Calculated properties

| Compound | System | Functional | Remark | Result |
|---|---|---|---|---|
| neutral Ga atom interacting with a neutral Sb atom in vacuum | lowest electronic state found, relative to the separated-atom limit | scalar-relativistic MP2 | not checked against measurements | interaction energy ΔE_int at 1.4 Å 26.95 eV; interaction energy ΔE_int at 1.5 Å 17.02 eV; interaction energy ΔE_int at 1.6 Å 10.47 eV; interaction energy ΔE_int at 1.8 Å 3.247 eV; interaction energy ΔE_int at 2 Å 0.225 eV; interaction energy ΔE_int at 2.2 Å -0.845 eV |
| neutral H atom interacting with a neutral Br atom in vacuum | lowest electronic state found, relative to the separated-atom limit | scalar-relativistic MP2 | not checked against measurements | interaction energy ΔE_int at 1.2 Å -3.172 eV |
| neutral Tc atom interacting with a neutral Hf atom in vacuum | lowest electronic state found, relative to the separated-atom limit | scalar-relativistic r2SCAN | not checked against measurements; r2SCAN's free Tc atom has a configuration that isn't the lowest in CCSD(T); lacks spin-orbit coupling, which matters here | interaction energy ΔE_int at 1.1 Å 122.1 eV; interaction energy ΔE_int at 1.2 Å 71.57 eV; interaction energy ΔE_int at 1.3 Å 40.78 eV; interaction energy ΔE_int at 1.4 Å 21.88 eV; interaction energy ΔE_int at 1.5 Å 10.39 eV; interaction energy ΔE_int at 1.6 Å 3.623 eV |
| neutral Cl atom interacting with a neutral Pt atom in vacuum | lowest electronic state found, relative to the separated-atom limit | scalar-relativistic PBE0 | not checked against measurements; lacks spin-orbit coupling, which matters here | interaction energy ΔE_int at 1.6 Å 3.832 eV; interaction energy ΔE_int at 1.8 Å -1.433 eV; interaction energy ΔE_int at 2 Å -3.104 eV |
| neutral Zr atom interacting with a neutral Ba atom in vacuum | lowest electronic state found, relative to the separated-atom limit | scalar-relativistic LDA | not checked against measurements | interaction energy ΔE_int at 1.4 Å 55.19 eV; interaction energy ΔE_int at 1.5 Å 36.47 eV; interaction energy ΔE_int at 1.6 Å 23.81 eV; interaction energy ΔE_int at 1.8 Å 9.313 eV; interaction energy ΔE_int at 2 Å 2.508 eV; interaction energy ΔE_int at 2.2 Å -0.501 eV |
| an isolated pair of neutral Se and Cd atoms | lowest electronic state found, relative to the separate atoms | scalar-relativistic Hartree-Fock | not checked against measurements | interaction energy ΔE_int at 0.7 Å 795.3 eV; interaction energy ΔE_int at 0.8 Å 492.6 eV; interaction energy ΔE_int at 0.9 Å 302.1 eV; interaction energy ΔE_int at 1 Å 185.4 eV; interaction energy ΔE_int at 1.1 Å 115.9 eV; interaction energy ΔE_int at 1.2 Å 74.02 eV |
| neutral He atom interacting with a neutral Tl atom in vacuum | lowest electronic state found, relative to the separated-atom limit | scalar-relativistic r2SCAN | not checked against measurements; lacks spin-orbit coupling, which matters here | interaction energy ΔE_int at 1.2 Å 12.26 eV; interaction energy ΔE_int at 1.3 Å 8.368 eV; interaction energy ΔE_int at 1.4 Å 5.771 eV; interaction energy ΔE_int at 1.5 Å 4.014 eV; interaction energy ΔE_int at 1.6 Å 2.809 eV; interaction energy ΔE_int at 1.8 Å 1.389 eV |
| neutral Na atom interacting with a neutral Mo atom in vacuum | lowest electronic state found, relative to the separated-atom limit | scalar-relativistic r2SCAN | not checked against measurements | interaction energy ΔE_int at 1.8 Å 4.328 eV; interaction energy ΔE_int at 2 Å 2.055 eV; interaction energy ΔE_int at 2.2 Å 0.812 eV; interaction energy ΔE_int at 2.4 Å 0.104 eV; interaction energy ΔE_int at 2.6 Å -0.291 eV |
| an isolated pair of neutral Li and Re atoms | lowest electronic state found, relative to the separate atoms | scalar-relativistic MP2 | not checked against measurements | interaction energy ΔE_int at 0.4 Å 701.8 eV; interaction energy ΔE_int at 0.45 Å 502.6 eV; interaction energy ΔE_int at 0.5 Å 366.6 eV; interaction energy ΔE_int at 0.6 Å 205.6 eV |
| neutral K atom interacting with a neutral Nb atom in vacuum | lowest electronic state found, relative to the separated-atom limit | scalar-relativistic MP2 | not checked against measurements; less sure, as one determinant describes the pair poorly | interaction energy ΔE_int at 2 Å 2.552 eV; interaction energy ΔE_int at 2.2 Å 1.166 eV; interaction energy ΔE_int at 2.4 Å 0.376 eV; interaction energy ΔE_int at 2.6 Å -0.026 eV |
| neutral Ar atom interacting with a neutral Ni atom in vacuum | lowest electronic state found, relative to the separated-atom limit | scalar-relativistic ωB97M-V | not checked against measurements | interaction energy ΔE_int at 0.5 Å 968.6 eV; interaction energy ΔE_int at 0.6 Å 528.9 eV; interaction energy ΔE_int at 0.7 Å 288.6 eV; interaction energy ΔE_int at 0.8 Å 166.0 eV; interaction energy ΔE_int at 0.9 Å 100.9 eV; interaction energy ΔE_int at 1 Å 63.77 eV |
| neutral He atom interacting with a neutral W atom in vacuum | lowest electronic state found, relative to the separated-atom limit | scalar-relativistic MP2 | not checked against measurements; lacks spin-orbit coupling, which matters here | interaction energy ΔE_int at 2 Å 0.630 eV; interaction energy ΔE_int at 2.2 Å 0.398 eV; interaction energy ΔE_int at 2.4 Å 0.250 eV; interaction energy ΔE_int at 2.6 Å 0.153 eV; interaction energy ΔE_int at 2.8 Å 0.089 eV; interaction energy ΔE_int at 3 Å 0.049 eV |
| neutral Ru atom interacting with a neutral Hg atom in vacuum | lowest electronic state found, relative to the separated-atom limit | scalar-relativistic Hartree-Fock | not checked against measurements | interaction energy ΔE_int at 0.4 Å 7960.0 eV; interaction energy ΔE_int at 0.45 Å 5540.2 eV; interaction energy ΔE_int at 0.5 Å 3962.2 eV; interaction energy ΔE_int at 0.6 Å 2182.4 eV; interaction energy ΔE_int at 0.7 Å 1265.6 eV; interaction energy ΔE_int at 0.8 Å 745.0 eV |
| neutral N atom interacting with a neutral Mo atom in vacuum | lowest electronic state found, relative to the separated-atom limit | scalar-relativistic CCSD(T) | not checked against measurements | interaction energy ΔE_int at 0.7 Å 200.2 eV; interaction energy ΔE_int at 0.8 Å 111.3 eV; interaction energy ΔE_int at 0.9 Å 60.64 eV; interaction energy ΔE_int at 1 Å 31.85 eV; interaction energy ΔE_int at 1.1 Å 15.35 eV; interaction energy ΔE_int at 1.2 Å 5.729 eV |
| neutral Co atom interacting with a neutral Ge atom in vacuum | lowest electronic state found, relative to the separated-atom limit | scalar-relativistic PBE0 | not checked against measurements | interaction energy ΔE_int at 2 Å -1.837 eV |
| neutral B atom interacting with a neutral Al atom in vacuum | lowest electronic state found, relative to the separated-atom limit | scalar-relativistic LDA | not checked against measurements | interaction energy ΔE_int at 0.3 Å 741.8 eV; interaction energy ΔE_int at 0.35 Å 528.4 eV; interaction energy ΔE_int at 0.4 Å 381.3 eV; interaction energy ΔE_int at 0.45 Å 279.0 eV; interaction energy ΔE_int at 0.5 Å 207.1 eV; interaction energy ΔE_int at 0.6 Å 119.7 eV |
| neutral Ru atom interacting with a neutral Cs atom in vacuum | lowest electronic state found, relative to the separated-atom limit | scalar-relativistic ωB97M-V | not checked against measurements | interaction energy ΔE_int at 0.8 Å 668.4 eV; interaction energy ΔE_int at 0.9 Å 425.3 eV; interaction energy ΔE_int at 1 Å 273.6 eV; interaction energy ΔE_int at 1.1 Å 175.0 eV; interaction energy ΔE_int at 1.2 Å 112.6 eV; interaction energy ΔE_int at 1.3 Å 72.78 eV |
| an isolated pair of neutral Se and Ba atoms | lowest electronic state found, relative to the separate atoms | scalar-relativistic Hartree-Fock | not checked against measurements | interaction energy ΔE_int at 2.2 Å 0.483 eV; interaction energy ΔE_int at 2.4 Å -1.368 eV |
| neutral F atom interacting with a neutral Pb atom in vacuum | lowest electronic state found, relative to the separated-atom limit | scalar-relativistic Hartree-Fock | not checked against measurements; lacks spin-orbit coupling, which matters here | interaction energy ΔE_int at 0.9 Å 145.9 eV; interaction energy ΔE_int at 1 Å 92.40 eV; interaction energy ΔE_int at 1.1 Å 58.14 eV; interaction energy ΔE_int at 1.2 Å 35.05 eV; interaction energy ΔE_int at 1.3 Å 20.08 eV; interaction energy ΔE_int at 1.4 Å 10.68 eV |
| an isolated pair of neutral Ti and Cr atoms | lowest electronic state found, relative to the separate atoms | scalar-relativistic ωB97M-V | not checked against measurements | interaction energy ΔE_int at 0.2 Å 9939.2 eV; interaction energy ΔE_int at 0.25 Å 6173.2 eV; interaction energy ΔE_int at 0.3 Å 3974.0 eV; interaction energy ΔE_int at 0.35 Å 2656.6 eV; interaction energy ΔE_int at 0.4 Å 1850.9 eV; interaction energy ΔE_int at 0.45 Å 1341.4 eV |
| neutral Ti atom interacting with a neutral Cu atom in vacuum | lowest electronic state found, relative to the separated-atom limit | scalar-relativistic PBE0 | not checked against measurements | interaction energy ΔE_int at 0.2 Å 11647.0 eV; interaction energy ΔE_int at 0.25 Å 7074.2 eV; interaction energy ΔE_int at 0.3 Å 4547.0 eV; interaction energy ΔE_int at 0.35 Å 3086.1 eV; interaction energy ΔE_int at 0.4 Å 2193.4 eV; interaction energy ΔE_int at 0.45 Å 1584.2 eV |
| neutral O atom interacting with a neutral Mg atom in vacuum | lowest electronic state found, relative to the separated-atom limit | scalar-relativistic LDA | not checked against measurements | interaction energy ΔE_int at 1.3 Å 1.238 eV; interaction energy ΔE_int at 1.4 Å -1.379 eV; interaction energy ΔE_int at 1.5 Å -2.826 eV |
| neutral K atom interacting with a neutral Ca atom in vacuum | lowest electronic state found, relative to the separated-atom limit | scalar-relativistic Hartree-Fock | not checked against measurements | interaction energy ΔE_int at 0.5 Å 871.8 eV; interaction energy ΔE_int at 0.6 Å 535.4 eV; interaction energy ΔE_int at 0.7 Å 346.6 eV; interaction energy ΔE_int at 0.8 Å 221.0 eV; interaction energy ΔE_int at 0.9 Å 143.9 eV; interaction energy ΔE_int at 1 Å 100.3 eV |
| an isolated pair of neutral Cl and Sr atoms | lowest electronic state found, relative to the separate atoms | scalar-relativistic Hartree-Fock | not checked against measurements | interaction energy ΔE_int at 0.2 Å 11766.6 eV; interaction energy ΔE_int at 0.25 Å 7202.3 eV; interaction energy ΔE_int at 0.3 Å 4704.5 eV; interaction energy ΔE_int at 0.35 Å 3259.0 eV; interaction energy ΔE_int at 0.4 Å 2360.0 eV; interaction energy ΔE_int at 0.45 Å 1711.0 eV |